Simulation summary

gas-phase ion-pair formation e⁻ + SeH(NHMe) → Se(NHMe)⁺ + H⁻ + e⁻; PBE0-D3(BJ)//ωB97X-D3(BJ) (remark: not checked against measurements); thermochemical onset at 0 K 10.23 eV
gas-phase dipolar dissociation e⁻ + Si(CF3)F2 → SiF2⁻ + CF3⁺ + e⁻; B2GP-PLYP-D3(BJ)//ωB97X-D3(BJ) (remark: not checked against measurements); thermochemical onset at 0 K 10.20 eV
gas-phase dissociative ionization e⁻ + SiH2(SMe) → SiH(SMe) + H⁺ + 2 e⁻; CCSD(T)//ωB97X-D3(BJ) (remark: not checked against measurements); thermochemical onset at 0 K 15.82 eV
gas-phase dissociative ionization e⁻ + InMe2(NC4H8) → InMe2 + NC4H8⁺ (rearranged) + 2 e⁻, ligand: pyrrolidino; PBE0-D3(BJ)//ωB97X-D3(BJ) (remark: not checked against measurements); thermochemical onset at 0 K 7.78 eV